{"formula": "Al2HgTe4", "sg": "I-4", "xc": "HSE06 hybrid DFT", "magnetic moment [μB/atom]": 0.00}
{"formula": "Fe3MnCe2", "sg": "R-3m", "xc": "r2SCAN meta-GGA", "magnetic moment [μB/atom]": 1.17}
{"formula": "InAuTi", "sg": "P6_3/mmc", "xc": "r2SCAN meta-GGA", "magnetic moment [μB/atom]": 0.00}
{"formula": "CsSnI3", "sg": "C2/m", "xc": "r²SCAN+rVV10", "magnetic moment [μB/atom]": 0.00}
{"formula": "SnHgBaS4", "sg": "Ama2", "xc": "r2SCAN meta-GGA", "magnetic moment [μB/atom]": 0.00}
{"formula": "LaCaOCl3", "sg": "Cmmm", "xc": "r²SCAN+rVV10", "magnetic moment [μB/atom]": 0.00}
{"formula": "Bi2GeTe4", "sg": "R-3m", "xc": "r²SCAN+rVV10", "magnetic moment [μB/atom]": 0.00}
{"formula": "LiGa4", "sg": "I4/m", "xc": "GGA-PBE", "magnetic moment [μB/atom]": 0.00}
{"formula": "CoBaTeO6", "sg": "C2/c", "xc": "r²SCAN+U", "magnetic moment [μB/atom]": 0.00}
{"formula": "PbSiO3", "sg": "R-3", "xc": "r²SCAN+rVV10", "magnetic moment [μB/atom]": 0.00}
{"formula": "Cu2Ni7Ca3", "sg": "R-3m", "xc": "r2SCAN meta-GGA", "remark": "the magnetic order is undecided", "magnetic moment [μB/atom]": 0.13}
{"formula": "Cr2SbO6B", "sg": "R3", "xc": "r2SCAN meta-GGA", "magnetic moment [μB/atom]": 0.00}
{"formula": "CsO3", "sg": "P21/c", "xc": "r2SCAN meta-GGA", "remark": "the magnetic order is undecided", "magnetic moment [μB/atom]": 0.00}
{"formula": "Ca3Sn5", "sg": "P-62m", "xc": "r2SCAN meta-GGA", "magnetic moment [μB/atom]": 0.00}
{"formula": "LuLaRb2O4", "sg": "P-3m1", "xc": "r²SCAN+rVV10", "magnetic moment [μB/atom]": 0.00}
{"formula": "K2CoH7", "sg": "P-42m", "xc": "r2SCAN meta-GGA", "magnetic moment [μB/atom]": 0.00}